Relaxed structures from a DFT study of interstitial Na at the intrinsic stacking fault on (111) in AlN (F-43m)

They can include metastable forms, forms that only their symmetry keeps from distorting, and reference structures, such as a clean host or a free molecule. Many lattices were held, and may come from another functional. Learned potentials proposed many of the starting structures, and made any amorphous part.

A periodic cell with the fault and a point defect at one site (132 Al, 132 N and 1 Na atoms, charge +1), relaxed in r2SCAN:
265
Lattice="9.2651 -5.3492 0 0 10.6984 0 0 0 27.6933" pbc="T T T"
Al 4.635 -2.676 0.029
Al 7.722 -2.677 0.035
Al 3.093 -0.002 0.035
Al 6.183 -0.004 0.033
Al 1.546 2.673 0.039
Al 4.636 2.672 0.035
Al 7.723 2.673 0.029
Al 0.003 5.35 0.035
Al 3.09 5.35 0.035
Al 6.175 5.345 0.033
Al 1.547 8.027 0.033
Al 0 10.697 0.035
N 4.635 -2.676 1.918
N 7.723 -2.677 1.923
N 0.001 -0.002 1.923
N 3.092 -0.002 1.923
N 6.181 -0.003 1.921
N 1.547 2.673 1.926
N 4.636 2.672 1.923
N 7.723 2.673 1.918
N 0.003 5.348 1.923
N 3.09 5.349 1.923
N 6.177 5.346 1.921
N 1.547 8.025 1.921
Al 4.636 -0.894 2.549
Al 6.18 1.781 2.549
Al 7.722 4.456 2.549
Al 0.003 7.132 2.549
Al 3.091 7.132 2.549
Al 6.178 7.13 2.549
Al 1.547 -0.892 2.55
Al 7.725 -0.894 2.55
Al 0.002 1.781 2.552
Al 3.091 1.781 2.552
Al 1.547 4.457 2.551
Al 4.634 4.455 2.551
N 1.547 -0.892 4.441
N 4.636 -0.894 4.44
N 7.725 -0.894 4.441
N 0.002 1.781 4.442
N 3.091 1.781 4.442
N 6.18 1.78 4.44
N 1.547 4.456 4.442
N 4.634 4.455 4.441
N 7.723 4.455 4.44
N 0.003 7.131 4.44
N 3.091 7.131 4.44
N 6.179 7.13 4.44
Al 3.091 -1.784 5.063
Al 6.18 -1.786 5.063
Al 1.547 0.89 5.065
Al 4.636 0.889 5.064
Al 7.725 0.889 5.063
Al 0.003 3.564 5.065
Al 3.091 3.564 5.065
Al 6.179 3.563 5.063
Al 1.547 6.24 5.064
Al 4.634 6.239 5.063
Al 7.723 6.238 5.064
Al 0.002 8.914 5.063
N 3.092 -1.784 6.956
N 6.181 -1.786 6.956
N 1.547 0.89 6.959
N 4.636 0.889 6.958
N 7.725 0.889 6.956
N 0.004 3.563 6.959
N 3.091 3.563 6.959
N 6.179 3.563 6.957
N 1.547 6.24 6.957
N 4.634 6.238 6.957
N 7.723 6.238 6.957
N 0.003 8.915 6.956
Al 4.636 -2.677 7.574
Al 7.725 -2.677 7.577
Al 0.003 -0.001 7.577
Al 3.091 -0.001 7.578
Al 6.181 -0.003 7.575
Al 1.547 2.672 7.581
Al 4.635 2.672 7.578
Al 7.724 2.673 7.574
Al 0.004 5.347 7.577
Al 3.09 5.347 7.577
Al 6.178 5.346 7.575
Al 1.547 8.023 7.575
N 4.636 -2.677 9.471
N 7.726 -2.678 9.475
N 0.004 0 9.475
N 3.091 0 9.475
N 6.182 -0.003 9.472
N 1.547 2.672 9.48
N 4.634 2.672 9.475
N 7.724 2.672 9.471
N 0.005 5.346 9.475
N 3.09 5.346 9.475
N 6.178 5.346 9.472
N 1.547 8.024 9.472
Al 6.18 -3.569 10.086
Al 1.547 -0.892 10.092
Al 4.636 -0.893 10.086
Al 7.725 -0.895 10.091
Al 0.004 1.781 10.097
Al 3.091 1.781 10.098
Al 6.18 1.78 10.086
Al 1.547 4.455 10.097
Al 4.634 4.455 10.092
Al 7.724 4.456 10.086
Al 0.004 7.13 10.086
Al 3.091 7.13 10.086
N 6.182 -3.569 11.983
N 1.548 -0.894 11.994
N 4.635 -0.892 11.983
N 7.725 -0.894 11.994
N 0.005 1.782 12.002
N 3.09 1.782 12.002
N 6.178 1.781 11.983
N 1.548 4.453 12.002
N 4.636 4.455 11.994
N 7.725 4.457 11.983
N 0.005 7.128 11.983
N 3.091 7.128 11.983
Al 6.175 -1.787 12.596
Al 1.548 0.887 12.615
Al 4.638 0.888 12.606
Al 7.723 0.895 12.596
Al 0.001 3.565 12.615
Al 3.094 3.565 12.615
Al 6.186 3.562 12.596
Al 1.548 6.241 12.606
Al 4.637 6.244 12.596
Al 7.722 6.237 12.606
Al -0.001 8.909 12.596
Al 3.096 8.909 12.596
N 6.166 -1.785 14.483
N 9.258 -1.779 14.518
N 1.548 0.877 14.518
N 4.637 0.889 14.497
N 7.717 0.901 14.483
N 3.103 3.57 14.518
N 6.194 3.564 14.483
N 9.262 3.552 14.484
N 1.548 6.24 14.497
N 7.723 6.238 14.497
N 4.643 6.25 14.484
N 3.098 8.901 14.484
Al 6.184 -3.56 15.101
Al 9.262 -3.572 15.104
Al 4.627 -0.894 15.101
Al 7.69 -0.874 15.062
Al 3.098 1.778 15.104
Al 6.176 1.789 15.101
Al 9.263 1.774 15.101
Al 1.548 4.462 15.104
Al 4.67 4.475 15.062
Al 7.733 4.455 15.101
Al 3.097 7.123 15.101
Al 1.548 9.766 15.062
N 6.199 -3.543 16.996
N 4.604 -0.89 16.996
N 7.615 -0.831 16.954
N 0.009 1.784 17.001
N 3.086 1.784 17.001
N 6.161 1.807 16.996
N 9.256 1.752 16.996
N 1.547 4.449 17.001
N 4.744 4.518 16.955
N 7.756 4.459 16.996
N 3.104 7.101 16.996
N 1.547 9.68 16.955
Al 9.085 -1.679 17.524
Al 1.548 0.678 17.525
Al 3.274 3.67 17.524
Al 7.727 -4.458 17.622
Al 6.133 -1.774 17.622
Al 4.633 0.891 17.622
Al 7.691 0.925 17.622
Al 9.255 3.518 17.622
Al 6.227 3.576 17.622
Al 1.547 6.236 17.622
Al 4.669 6.274 17.622
Al 3.105 8.867 17.622
Na 1.546 2.673 18.283
N 7.723 -4.46 19.515
N 6.176 -1.782 19.512
N 9.263 -1.782 19.521
N 1.547 0.884 19.521
N 4.636 0.89 19.515
N 7.72 0.892 19.512
N 3.096 3.567 19.521
N 6.183 3.567 19.512
N 1.547 6.24 19.515
N 4.639 6.241 19.512
N 0.003 8.909 19.512
N 3.091 8.909 19.512
Al 4.635 -2.676 20.156
Al 7.715 -2.679 20.156
Al 3.098 -0.008 20.156
Al 6.178 -0.001 20.154
Al 4.644 2.67 20.156
Al 7.724 2.673 20.156
Al 6.181 5.348 20.154
Al 9.261 5.341 20.156
Al 0.001 5.357 20.156
Al 3.094 5.357 20.156
Al 1.547 8.021 20.154
Al 1.547 2.673 20.398
N 4.635 -2.676 22.042
N 7.726 -2.68 22.048
N 0.001 0.002 22.048
N 3.093 0.002 22.048
N 6.182 -0.003 22.042
N 4.633 2.67 22.048
N 7.724 2.673 22.042
N 0.007 5.347 22.048
N 3.087 5.347 22.048
N 6.176 5.346 22.042
N 1.547 8.026 22.042
N 1.547 2.673 22.187
Al 9.239 -3.584 22.731
Al 1.547 -0.892 22.684
Al 4.64 -0.895 22.682
Al 7.725 -0.894 22.683
Al 3.12 1.765 22.731
Al 6.183 1.779 22.682
Al 1.547 4.489 22.731
Al 4.634 4.455 22.684
Al 7.719 4.454 22.683
Al 0.003 7.136 22.682
Al 3.09 7.136 22.683
Al 6.176 7.128 22.682
N 9.259 -3.572 24.6
N 1.547 -0.89 24.57
N 4.638 -0.893 24.569
N 7.726 -0.895 24.569
N 3.099 1.777 24.601
N 6.181 1.779 24.569
N 1.547 4.466 24.6
N 4.632 4.455 24.57
N 7.72 4.456 24.569
N 0.004 7.134 24.569
N 3.09 7.134 24.569
N 6.177 7.128 24.569
Al 3.092 -1.782 25.204
Al 6.181 -1.787 25.204
Al 1.547 0.887 25.22
Al 4.644 0.885 25.217
Al 7.726 0.89 25.204
Al 0 3.566 25.22
Al 3.093 3.566 25.22
Al 6.177 3.563 25.204
Al 4.632 6.239 25.204
Al 7.714 6.234 25.217
Al 1.547 6.25 25.217
Al 0.001 8.916 25.204
N 3.091 -1.782 27.091
N 6.18 -1.786 27.091
N 1.546 0.89 27.103
N 4.639 0.888 27.1
N 7.725 0.89 27.091
N 0.002 3.565 27.102
N 3.091 3.565 27.103
N 6.178 3.563 27.091
N 1.546 6.245 27.1
N 4.633 6.239 27.091
N 7.719 6.237 27.1
N 0.002 8.916 27.091
